Relaxed structures from a DFT study of these cases:
- solid Hf(C14H25N2)2(NMe2)2 (C14H25N2 has SMILES CC(=NC1CCCCC1)[N-]C1CCCCC1); molecular crystal, hypothetical packing copied from the Zr analogue
- gaseous Hf(C14H25N2)2(NMe2)2 (C14H25N2 has SMILES CC(=NC1CCCCC1)[N-]C1CCCCC1); hypothetical packing copied from the Zr analogue

They can include metastable forms, forms that only their symmetry keeps from distorting, and reference structures, such as a clean host or a free molecule. Many lattices were held, and may come from another functional.

The crystal (HfC32H62N6), relaxed in rev-vdW-DF2 with the lattice free:
{"group": "P2_1/c", "cell": {"a": 10.335, "b": 31.806, "c": 10.355, "beta": 102.68}, "sites": [["C", "4e", 0.0145, 0.1125, 0.4981], ["C", "4e", 0.0211, 0.5629, 0.2494], ["C", "4e", 0.0363, 0.1256, 0.9573], ["C", "4e", 0.1067, 0.1681, 0.9788], ["C", "4e", 0.1153, 0.0789, 0.4801], ["C", "4e", 0.1158, 0.0745, 0.3322], ["C", "4e", 0.123, 0.5962, 0.2326], ["C", "4e", 0.1238, 0.6025, 0.086], ["C", "4e", 0.125, 0.7053, 0.8688], ["C", "4e", 0.1377, 0.0897, 0.975], ["C", "4e", 0.1395, 0.7475, 0.3465], ["C", "4e", 0.1795, 0.5409, 0.7401], ["C", "4e", 0.1808, 0.5314, 0.5955], ["C", "4e", 0.198, 0.7395, 0.225], ["C", "4e", 0.202, 0.2011, 0.395], ["C", "4e", 0.2029, 0.173, 0.8867], ["C", "4e", 0.2331, 0.0946, 0.8819], ["C", "4e", 0.2571, 0.6823, 0.8793], ["C", "4e", 0.2797, 0.2282, 0.6135], ["C", "4e", 0.2938, 0.0119, 0.6075], ["C", "4e", 0.3011, 0.5667, 0.8051], ["C", "4e", 0.3047, 0.1371, 0.9015], ["C", "4e", 0.3099, 0.5099, 0.5825], ["C", "4e", 0.3121, 0.6891, 0.7552], ["C", "4e", 0.3284, 0.7366, 0.734], ["C", "4e", 0.3352, 0.0573, 0.6015], ["C", "4e", 0.42, 0.668, 0.519], ["C", "4e", 0.4308, 0.5449, 0.7946], ["C", "4e", 0.4308, 0.536, 0.6485], ["C", "4e", 0.4786, 0.1693, 0.3247], ["C", "4e", 0.4844, 0.095, 0.3434], ["C", "4e", 0.4912, 0.6595, 0.6602], ["H", "4e", 0.011, 0.1148, 0.6038], ["H", "4e", 0.0179, 0.559, 0.3543], ["H", "4e", 0.0265, 0.6244, 0.6443], ["H", "4e", 0.0312, 0.6218, 0.4743], ["H", "4e", 0.0342, 0.1942, 0.963], ["H", "4e", 0.0427, 0.7315, 0.3351], ["H", "4e", 0.0491, 0.1433, 0.47], ["H", "4e", 0.0509, 0.6922, 0.7851], ["H", "4e", 0.051, 0.532, 0.2158], ["H", "4e", 0.0803, 0.0485, 0.5137], ["H", "4e", 0.0862, 0.6997, 0.9584], ["H", "4e", 0.0874, 0.0589, 0.9584], ["H", "4e", 0.0876, 0.5577, 0.7471], ["H", "4e", 0.095, 0.5118, 0.5499], ["H", "4e", 0.0969, 0.2072, 0.3993], ["H", "4e", 0.0975, 0.6264, 0.2745], ["H", "4e", 0.1254, 0.7498, 0.1354], ["H", "4e", 0.1478, 0.1734, 0.7822], ["H", "4e", 0.1482, 0.1049, 0.298], ["H", "4e", 0.1611, 0.5734, 0.048], ["H", "4e", 0.162, 0.1705, 0.0832], ["H", "4e", 0.171, 0.5614, 0.5399], ["H", "4e", 0.1766, 0.2355, 0.6223], ["H", "4e", 0.1782, 0.0924, 0.7777], ["H", "4e", 0.1785, 0.5109, 0.794], ["H", "4e", 0.1915, 0.0513, 0.3197], ["H", "4e", 0.194, 0.6277, 0.0751], ["H", "4e", 0.1948, 0.0896, 0.079], ["H", "4e", 0.2034, 0.1741, 0.3284], ["H", "4e", 0.2058, 0.7338, 0.435], ["H", "4e", 0.2135, 0.7055, 0.2125], ["H", "4e", 0.2232, 0.5875, 0.2888], ["H", "4e", 0.2269, 0.0088, 0.6766], ["H", "4e", 0.2359, 0.2292, 0.3478], ["H", "4e", 0.2361, 0.6769, 0.67], ["H", "4e", 0.2389, 0.0008, 0.5101], ["H", "4e", 0.2461, 0.6484, 0.895], ["H", "4e", 0.256, 0.2032, 0.9044], ["H", "4e", 0.2981, 0.5976, 0.756], ["H", "4e", 0.3029, 0.5729, 0.9103], ["H", "4e", 0.3071, 0.069, 0.8976], ["H", "4e", 0.3099, 0.5047, 0.4769], ["H", "4e", 0.3145, 0.6748, 0.5109], ["H", "4e", 0.3163, 0.0216, 0.1292], ["H", "4e", 0.3199, 0.2426, 0.0778], ["H", "4e", 0.3307, 0.6941, 0.966], ["H", "4e", 0.3387, 0.2217, 0.7135], ["H", "4e", 0.3645, 0.1378, 0.0046], ["H", "4e", 0.3675, 0.742, 0.6443], ["H", "4e", 0.3792, 0.5089, 0.141], ["H", "4e", 0.405, 0.7483, 0.8185], ["H", "4e", 0.4108, 0.168, 0.2249], ["H", "4e", 0.4134, 0.5942, 0.175], ["H", "4e", 0.4153, 0.0911, 0.2451], ["H", "4e", 0.4186, 0.6699, 0.1919], ["H", "4e", 0.428, 0.6406, 0.4562], ["H", "4e", 0.4306, 0.5666, 0.5973], ["H", "4e", 0.4339, 0.514, 0.8462], ["H", "4e", 0.4611, 0.1994, 0.3708], ["H", "4e", 0.4649, 0.6949, 0.4775], ["H", "4e", 0.4725, 0.0676, 0.4047], ["H", "4e", 0.4765, 0.0199, 0.8589], ["Hf", "4e", 0.3968, 0.1397, 0.5849], ["N", "4e", 0.2481, 0.0882, 0.5556], ["N", "4e", 0.2842, 0.1929, 0.5252], ["N", "4e", 0.3879, 0.1433, 0.8069], ["N", "4e", 0.437, 0.6666, 0.7663], ["N", "4e", 0.4587, 0.1339, 0.4069], ["N", "4e", 0.4588, 0.0712, 0.6417]]}

A free molecule (32 C, 62 H, 1 Hf and 6 N atoms), relaxed in rev-vdW-DF2:
101
pbc="F F F"
H 0.741 1.593 4.131
H -0.499 1.791 2.857
H 0.787 3.018 3.06
H 3.066 2.477 2.459
H 3.46 0.864 1.793
H 3.03 1.047 3.522
H 2.848 -2.917 1.992
H 2.477 -1.365 2.799
H 4.027 -1.583 1.934
H 4.038 -1.661 -0.499
H 2.501 -1.508 -1.401
H 2.858 -3.003 -0.49
H -3.234 -0.479 3.021
H -3.767 -1.094 1.445
H -3.844 0.652 1.785
H 0.507 1.771 -3.768
H 0.652 0.059 -4.235
H -0.918 0.703 -3.72
H -2.355 4.016 -2.419
H -3.627 5.1 -1.828
H -0.166 -5.297 4.778
H 1.042 -4.195 4.091
H 5.072 3.521 -1.265
H 4.825 4.992 -2.224
H -2.051 -4.701 -1.253
H -2.765 -5.132 -2.818
H -2.822 4.817 0.513
H -1.491 5.37 -0.515
H -4.647 3.243 -0.52
H -4.506 2.771 -2.22
H -0.377 -2.984 5.752
H -1.839 -3.452 4.869
H -0.015 -5.547 2.279
H -1.622 -4.998 2.782
H 2.432 5.074 -1.542
H 3.458 5.005 -0.101
H 4.771 2.912 -3.655
H 3.241 3.799 -3.718
H -0.248 -5.115 -2.927
H -0.958 -3.914 -4.017
H -3.937 -3.156 -1.786
H -3.178 -2.729 -3.327
H -0.741 3.502 0.986
H -0.634 3.029 -0.719
H -3.753 0.917 -0.704
H -2.414 1.484 -1.718
H 0.43 -1.665 3.783
H -1.177 -1.11 4.27
H -0.852 -3.675 0.821
H 0.636 -3.217 1.661
H 3.071 2.538 0.085
H 1.536 3.413 0.126
H 2.824 1.35 -3.446
H 3.8 1.318 -1.968
H 0.226 -3.347 -1.225
H 0.956 -2.91 -2.777
H -2.71 -0.968 -1.614
H -2.009 -2.175 -0.525
H -2.918 2.334 1.179
H -2.213 -2.479 2.472
H 1.251 2.983 -2.324
H -0.946 -1.422 -3.286
N 1.402 1.188 2.153
N 2.317 -1.311 0.695
N -1.404 0.929 0.71
N -0.92 -1.075 1.566
N 1.197 1.148 -1.263
N 0.003 -0.724 -1.525
C 0.567 1.927 3.085
C 2.8 1.398 2.492
C 2.939 -1.811 1.906
C 2.951 -1.895 -0.476
C -3.252 -0.256 1.943
C 0.166 0.756 -3.534
C -3.02 4.22 -1.558
C -0.043 -4.409 4.136
C 4.327 4.075 -1.867
C -2.188 -4.351 -2.295
C -2.163 4.516 -0.324
C -3.917 3.003 -1.317
C -0.767 -3.204 4.744
C -0.558 -4.695 2.723
C 3.129 4.424 -0.978
C 3.896 3.205 -3.052
C -0.816 -4.17 -2.949
C -2.96 -3.029 -2.283
C -1.344 3.29 0.087
C -3.094 1.782 -0.897
C -0.631 -1.971 3.846
C -0.428 -3.466 1.818
C 2.391 3.162 -0.521
C 3.138 1.959 -2.581
C -0.011 -3.06 -2.265
C -2.16 -1.923 -1.59
C -2.231 2.067 0.345
C -1.13 -2.239 2.413
C 1.918 2.329 -1.716
C -0.778 -1.726 -2.232
C -1.852 -0.118 1.399
C 0.466 0.376 -2.102
Hf 0.731 0.017 0.573

A free molecule (32 C, 62 H, 1 Hf and 6 N atoms), relaxed in rev-vdW-DF2:
101
pbc="F F F"
H -3.023 -2.536 -1.906
H -1.24 -2.388 -1.913
H -2.207 -1.612 -3.199
H -4.397 -0.629 -1.331
H -3.624 0.331 -2.617
H -3.621 0.934 -0.933
H -3.506 -0.194 2.786
H -3.606 -0.795 1.104
H -4.302 0.797 1.537
H -2.829 2.649 2.045
H -1.055 2.432 1.967
H -1.989 1.694 3.298
H 2.334 -3.423 0.801
H 2.104 -3.656 -0.951
H 0.927 -4.324 0.203
H 2.423 3.331 -0.914
H 1.083 4.285 -0.25
H 2.286 3.571 0.847
H 2.22 0.559 -4.862
H 3.712 -0.217 -5.421
H -2.846 -4.441 4.75
H -3.35 -3.047 3.777
H -3.405 3.177 -3.616
H -2.895 4.552 -4.614
H 2.424 -0.649 4.752
H 3.971 0.068 5.239
H 3.028 -2.366 -4.374
H 1.765 -1.814 -5.483
H 4.434 -0.595 -3.067
H 4.103 1.124 -3.327
H -3.172 -5.078 2.336
H -1.495 -5.316 2.849
H -1.47 -2.404 5.287
H -0.47 -3.707 4.628
H -0.546 3.727 -4.603
H -1.625 2.463 -5.214
H -3.081 5.199 -2.187
H -1.422 5.372 -2.779
H 2.091 1.739 5.392
H 3.322 2.244 4.223
H 4.21 -1.285 3.129
H 4.594 0.421 2.852
H 0.789 -2.618 -3.307
H 0.433 -0.904 -3.572
H 3.091 0.331 -1.165
H 1.838 0.879 -2.289
H -2.573 -2.89 1.276
H -1.563 -4.184 0.615
H 0.146 -1.541 3.563
H -1.528 -1.265 3.064
H -1.621 1.326 -2.989
H 0.036 1.538 -3.567
H -1.427 4.241 -0.544
H -2.517 2.989 -1.156
H 0.636 0.883 3.546
H 1.046 2.582 3.264
H 3.128 -0.451 1.017
H 1.909 -0.952 2.2
H 2.685 -2.01 -1.82
H 0.289 -3.539 2.148
H 0.323 3.527 -2.162
H 2.844 1.903 1.689
N -2.268 -0.648 -1.295
N -2.177 0.734 1.4
N 0.906 -1.239 -0.968
N -0.135 -1.889 0.897
N -0.105 1.894 -0.891
N 0.998 1.203 0.923
C -2.175 -1.846 -2.111
C -3.528 0.029 -1.551
C -3.449 0.106 1.716
C -2 1.927 2.21
C 1.583 -3.467 -0.006
C 1.714 3.404 -0.072
C 2.965 -0.219 -4.61
C -2.521 -3.76 3.945
C -2.559 3.858 -3.825
C 3.187 0.1 4.464
C 2.266 -1.579 -4.529
C 3.624 0.132 -3.273
C -2.262 -4.542 2.654
C -1.271 -2.986 4.372
C -1.361 3.037 -4.309
C -2.209 4.629 -2.548
C 2.538 1.486 4.415
C 3.768 -0.274 3.097
C 1.254 -1.619 -3.381
C 2.606 0.103 -2.129
C -1.778 -3.614 1.537
C -0.782 -2.056 3.258
C -0.855 2.087 -3.219
C -1.708 3.682 -1.455
C 1.475 1.566 3.316
C 2.699 -0.205 2.003
C 1.897 -1.258 -2.03
C -0.528 -2.815 1.948
C -0.511 2.835 -1.924
C 2.038 1.182 1.937
C 0.785 -2.187 -0.046
C 0.87 2.155 0.007
Hf -0.806 0.016 0.019
